Calculations on Sr3Al3Ge2TaO14 in P321 (on the lattice of Sr3Ga3Ge2TaO14) with SCAN yield a m$_e$* of 0.46 m_e.